* orthorhombic ordered Na₀.₈Li₀.₂I (Immm), V_I[0] (site 3 of 3), 50-atom cell: PBEsol net spin magnetization integrated over the cell 1 Bohr magnetons, maximum atom-resolved spin moment 0.036 Bohr magnetons
* orthorhombic K₃HWOS₄ (Pmn2₁), vanadium dopant on a tungsten site, 1 in 4: r2SCAN net spin magnetization integrated over the cell 1 Bohr magnetons, maximum atom-resolved spin moment 0.244 Bohr magnetons